1. tetragonal ZnLiZrHf (space group P4mm, tetragonal): PBEsol single-crystal elastic constant C13 75.73 GPa, single-crystal elastic constant C33 103.5 GPa, single-crystal elastic constant C44 51.34 GPa, isotropically averaged Drude plasma energy 3.753 eV, bare in-plane plasma frequency ωp,ab 3.673 eV, Drude plasma frequency for light polarized along c 3.909 eV
2. trigonal ReNbSSe3 (space group P3m1, trigonal): rVV10 single-crystal elastic constant C13 11.79 GPa, single-crystal elastic constant C33 78.68 GPa, single-crystal elastic constant C44 11.95 GPa, largest on-site spin moment 0.237 μB, isotropic Poisson ratio (VRH) 0.312
3. tetragonal ordered In0.4Al0.6Sb (space group I-4m2, tetragonal): r2SCAN single-crystal elastic constant C13 38.08 GPa, single-crystal elastic constant C33 75.67 GPa, single-crystal elastic constant C44 35.50 GPa, isotropic Poisson ratio (VRH) 0.268, estimated Vickers hardness (empirical correlation) 4.225 GPa, longitudinal sound speed in the polycrystalline material 4.278 km s⁻¹
4. tetragonal ordered BaZn0.5Cd0.5 (space group P4/mmm, tetragonal): HSE06 single-crystal elastic constant C13 13.42 GPa, single-crystal elastic constant C33 32.46 GPa, single-crystal elastic constant C44 16.77 GPa, isotropic Poisson ratio (VRH) 0.222, longitudinal sound speed in the polycrystalline material 2.742 km s⁻¹, shear sound speed (polycrystalline) 1.639 km s⁻¹
5. trigonal AlGa2PAs2 (space group P3m1, trigonal): HSE06 single-crystal elastic constant C13 37.50 GPa, single-crystal elastic constant C33 162.6 GPa, single-crystal elastic constant C44 43.52 GPa, isotropic Poisson ratio (VRH) 0.242, estimated Vickers hardness (empirical correlation) 7.456 GPa, longitudinal sound speed in the polycrystalline material 5.767 km s⁻¹
6. Cs4SSe (space group R-3m): PBEsol single-crystal elastic constant C13 11.58 GPa, single-crystal elastic constant C33 21.23 GPa, single-crystal elastic constant C44 6.92 GPa, isotropic Poisson ratio (VRH) 0.327, longitudinal sound speed in the polycrystalline material 2.387 km s⁻¹, shear sound speed (polycrystalline) 1.210 km s⁻¹
7. tetragonal InSr2 (space group I4/mmm, tetragonal): PBEsol single-crystal elastic constant C13 15.18 GPa, single-crystal elastic constant C33 23.99 GPa, single-crystal elastic constant C44 16.17 GPa, isotropically averaged Drude plasma energy 3.863 eV, bare in-plane plasma frequency ωp,ab 3.878 eV, Drude plasma frequency for light polarized along c 3.831 eV
8. rhombohedral Zn4Be4S5Se3 (space group R3m, rhombohedral): PBEsol single-crystal elastic constant C13 43.84 GPa, single-crystal elastic constant C33 167.3 GPa, single-crystal elastic constant C44 36.41 GPa, isotropic Poisson ratio (VRH) 0.278, longitudinal sound speed in the polycrystalline material 5.776 km s⁻¹, shear sound speed (polycrystalline) 3.205 km s⁻¹